Calculated properties

cesium copper oxide (Cs$_3$CuO$_3$) (C2/m) by r2SCAN+rVV10 -> volume 22.0 Å³/atom
Na$_2$Si(BO$_3$)$_2$ (R$\bar{3}$) by r2SCAN+rVV10 -> volume 9.1 Å³/atom
MnVO$_3$-II by DFT (r2SCAN) -> volume 9.8 Å³/atom
Rb2TaF7 (Pmmn) by DFT (r2SCAN) -> volume 18.2 Å³/atom